{"compound": "P4/nmm PrOBr(001) on top of Fm-3m MgO(100)", "method": "r2SCAN+rVV10 with HSE06 band edges", "remark": "4f levels left out", "barrier height for holes going from PrOBr to MgO [eV]": -1.67, "barrier height for electrons going from MgO to PrOBr [eV]": -2.98}
{"compound": "Ga3Ru/a-HfO2 interface", "method": "r2SCAN with HSE06 band edges", "remark": "a learned potential made the glass; doubtful", "p-type Schottky barrier [eV]": 3.93}
{"compound": "P6_3/mmc InGaO3(11-20) on top of Pm-3m KTaO3(110)", "method": "r2SCAN+rVV10 with HSE06 band edges", "barrier height for holes going from InGaO3 to KTaO3 [eV]": -0.494, "barrier height for electrons going from KTaO3 to InGaO3 [eV]": -0.626}
{"compound": "CuPd(110) on Al2O3(01−12) (corundum structure)", "method": "r2SCAN+rVV10 with HSE06 band edges", "n-type Schottky barrier [eV]": 4.45}